With DD-r²SCANH with spin-orbit coupling, we obtain for Y2ZrO5 (space group C2/c) an excess of the least direct gap over the band gap by DD-r2SCANH of 0.00 eV.
With DD-r²SCANH with spin-orbit coupling, we obtain for Lu2ZnS4 (space group Pnma, #62) an excess of the least direct gap over the band gap by DD-r2SCANH of 0.00 eV.
Calculations on AgMgInSe3 (space group C2221) with DD-r²SCANH with spin-orbit coupling yield an excess of the least direct gap over the band gap by DD-r2SCANH of 0.00 eV.
Calculations on CuAlGeS4 (space group I-4, #82) with DD-r²SCANH with spin-orbit coupling yield an excess of the least direct gap over the band gap by DD-r2SCANH of 0.24 eV.
Calculations on Ge(TeO3)2 (space group P21/c) with DD-r²SCANH with spin-orbit coupling yield an excess of the least direct gap over the band gap by DD-r2SCANH of 0.06 eV.
With DD-r²SCANH with spin-orbit coupling, we obtain for Mg3Te2Se (space group Cc, #9) an excess of the least direct gap over the band gap by DD-r2SCANH of 0.00 eV.
Calculations on SrHfN2 (space group P4/nmm, #129) with DD-r²SCANH with spin-orbit coupling yield an excess of the least direct gap over the band gap by DD-r2SCANH of 0.00 eV.
With DD-r²SCANH with spin-orbit coupling, we obtain for Ba3Si2As4 (space group C2/c) an excess of the least direct gap over the band gap by DD-r2SCANH of 0.10 eV.
With DD-r²SCANH with spin-orbit coupling, we obtain for LiI (space group P63/mmc) an excess of the least direct gap over the band gap by DD-r2SCANH of 0.04 eV.
With DD-r²SCANH with spin-orbit coupling, we obtain for Rb2MgGeTe4 (space group I-42m, #121) an excess of the least direct gap over the band gap by DD-r2SCANH of 0.37 eV.
With DD-r²SCANH with spin-orbit coupling, we obtain for KSbP2Se6 (space group P2_1, #4) an excess of the least direct gap over the band gap by DD-r2SCANH of 0.09 eV.
With DD-r²SCANH with spin-orbit coupling, we obtain for AcAgSe2 (space group P2_1/c, #14) an excess of the least direct gap over the band gap by DD-r2SCANH of 0.00 eV.
Calculations on Li2ZrTeO6 (space group R3, #146) with DD-r²SCANH with spin-orbit coupling yield an excess of the least direct gap over the band gap by DD-r2SCANH of 0.36 eV.
With DD-r²SCANH with spin-orbit coupling, we obtain for orthorhombic yttrium ultraphosphate an excess of the least direct gap over the band gap by DD-r2SCANH of 0.00 eV.
Calculations on BaCuScS3 (space group Cmcm) with DD-r²SCANH with spin-orbit coupling yield an excess of the least direct gap over the band gap by DD-r2SCANH of 0.20 eV.
Calculations on benitoite-type BaSi4O9 with DD-r²SCANH with spin-orbit coupling yield an excess of the least direct gap over the band gap by DD-r2SCANH of 0.22 eV.